Task: estimate the hybrid DFT (HSE06) result for the vacancy-yttrium pair (V(O)–Y(Hf)) in m-hafnium oxide (oxygen site having 3 hafnium neighbours, mean distance 2.08 Å, excess of spin-up over spin-down worth 0 μB at charge -1 and 1 μB at charge -2) (remark: the pair isn't bound at some charges; such barriers missed their lab check, and real ones can be far lower).
Answer: classical capture barrier from the configuration-coordinate curves (electron capture at charge -1) 0.13 eV

Task: estimate the DFT (r2SCAN) result for the gallium-gallium pair (Ga(Si)–Ga(Si)) in diamond cubic silicon (spin-polarized, total moment 1 μB at charge state -1 and 0 μB at charge state -2) (remark: the pair isn't bound at some charges; such barriers missed their lab check, and real ones can be far lower).
Answer: classical capture barrier from the configuration-coordinate curves (electron capture at charge -1) 0.01 eV, Marcus capture barrier (electron capture at charge -1) 0.01 eV and Marcus capture barrier (hole capture at charge -2) 0.37 eV